First-principles data

Formula & Symmetry & Case & Theory & Computed band gap [eV] \\
\hline
zinc selenate (ZnSeO$_{4}$) & - & ultrathin sheet & HSE06@PBE & 3.4 \\
BaCaTi2O6 & I-42m & on the lattice of SrCaTi2O6 & r²SCAN & 2.5 \\
Sc4C2TeSe & R3m & - & HSE & 1.0 \\
As$_{2}$In$_{4}$PSb & P3m1 & - & HSE & 0.0 \\